Computed values

r²SCAN predicts that the (010) surface plane of lithium gold sulfide LiAuS in Fddd, orthorhombic (terminated by S over a half-occupied layer of Li and 2 Au) has an outward relaxation of surface S atoms relative to the slab center of -0.02 Å. HSE06 gives the (110) surface plane of manganese chromium selenide MnCr₂Se₄ in C2/m, monoclinic (terminated by Se over Cr, from the bulk band edges) a CBM depth below vacuum of 4.58 eV. r2SCAN with HSE06 band edges gives an O substitutional on N in magnesium bismuth nitride Mg₃BiN in Pm3̄m, cubic (growth conditions most conducive to defect formation) a formation energy (charge +1, Fermi level at VBM) of -0.03 eV and a formation energy (charge 0, Fermi level at VBM) of 1.23 eV. HSE06 predicts that H at an interstitial site in hexagonal lanthanum sesquioxide in P3̄m1, trigonal has a trap level E_t − E_v (+/-) of 3.34 eV and a trap depth E_c − E_t (+/-) of 1.97 eV. r2SCAN with HSE06 band edges predicts that a Sn vacancy in chalcopyrite MgSnP₂ (remark: further charges may be stable) has an E_ZPL (electron capture, initial charge +1) of 1.51 eV, a Franck–Condon shift for electron capture at charge +1 of 0.55 eV, a mean energy of the phonons coupled to electron capture by a center of charge +1 of 21 meV, a lower-bound estimate of the Huang–Rhys parameter S for electron trapping in charge state +1 of 26.2, a classical nonradiative multiphonon (NMP) barrier for electron capture in charge state +1 of 0.42 eV and a free-to-bound emission peak (radiative electron capture, initial q = +1) of 0.96 eV. r²SCAN gives the (112̄0) surface plane of Hf-Co-Ga compound HfCoGa in P6̄2m, hexagonal (terminated by Ga over 2 Hf and, on the other side, terminated by 2 Ga over 3 Co) an avg. surface energy γ_s of 2.19 J/m2 and a mean surface stress (f_xx + f_yy)/2 (tension positive) of 2.0 N/m. HSE06 predicts that the (100) surface plane of CuHg₂BS₄ in I4̄, tetragonal (terminated by S over S, from the bulk band edges) has an IP of 5.41 eV. HSE06 predicts that the (010) surface plane of perovskite calcium hafnium sulfide (terminated by CaS over S, from the bulk band edges) has a CBM depth below vacuum of 2.91 eV. r²SCAN predicts that the (001) surface plane of Nb-Rh compound NbRh in Pmma, orthorhombic (terminated by Rh over Nb) has an outward relaxation of surface Rh atoms relative to the slab center of -0.08 Å. r2SCAN with HSE06 band edges predicts that a Mg substitutional on Cu in Cu₂ZnSiTeS₃ in Cm, monoclinic (growth conditions most conducive to defect formation) (remark: further charges may be stable) has a formation energy (charge +1, Fermi level at VBM) of 0.30 eV and a formation energy (charge -1, Fermi level at VBM) of 3.71 eV. r2SCAN with HSE06 band edges predicts that an Al vacancy in indium aluminum phosphide InAl₂P₃ in Cc, monoclinic (site 4a: 0.0 0.25 0.5) has an unpaired-spin count for q = +1 of 0.00, an unpaired-spin count for q = -1 of 0.00, an unpaired-spin count for q = -2 of 1 and an unpaired-spin count for q = -3 of 0.00. r2SCAN with HSE06 band edges gives a Ho substitutional on In in ordered In₀.₇₅Al₀.₂₅N in Cm, monoclinic (Wyckoff position 2a at (0.24, 0, 0.91), chemical potentials set by the host's decomposition phases) a formation energy (charge 0, Fermi level at VBM) of 0.70 eV. HSE06 gives a Fe substitutional on Ga paired with a Ca substitutional on Ga in wurtzite gallium mononitride a binding energy E_b for Fermi level at the valence band maximum (positive if bound) of 0.44 eV, a binding energy E_b for Fermi level in the middle of the gap (positive if bound) of 0.11 eV, a binding energy E_b for Fermi level at the conduction band minimum (positive if bound) of -0.33 eV and a binding energy E_b for neutral defects (positive if bound) of 0.38 eV. When Ga2O3 (β, C2/m) is measured, the defect level above the valence band is 1.1 eV (single crystal, for Mg, acceptor (0/-), level assumed equal to activation energy, resistivity activation energy) and the defect level above the valence band is 1.05 eV (for Mg, acceptor, peak specific to Mg doping, approximate, PICTS). HSE06 predicts that a Mg substitutional on Ga in monoclinic gallium sesquioxide (atomic position 4i: 0.34, 0, 0.19) (remark: further charges may be stable) has a trap level E_t − E_v (+/0) of 0.40 eV, a trap depth E_c − E_t (+/0) of 3.81 eV, a trap level E_t − E_v (0/-) of 0.81 eV and a trap depth E_c − E_t (0/-) of 3.40 eV. r2SCAN with HSE06 band edges predicts that a Cu interstitial in Cu₂SiS₃ in Cmc2₁, orthorhombic (growth conditions most conducive to defect formation) has an energy of defect formation with the Fermi level at the gap centre of 1.78 eV. r2SCAN with HSE06 band edges predicts that a Co substitutional on Nd in α-neodymium metaborate (remark: 4f levels left out) has a trap level E_t − E_v (0/-) of 1.68 eV, a trap depth E_c − E_t (0/-) of 5.71 eV, a trap level E_t − E_v (-/2-) of 5.44 eV, a trap depth E_c − E_t (-/2-) of 1.94 eV, a trap level E_t − E_v (2-/4-) of 6.15 eV and a trap depth E_c − E_t (2-/4-) of 1.23 eV.